Simulation summary

Sr–vacancy pair in polar HfO2 (four-coordinated vacancy site, Δμ(O) = −4.5 eV) by r2SCAN (Freysoldt) (remark: Fermi level 2 eV below the conduction edge) → defect formation energy 2.71 eV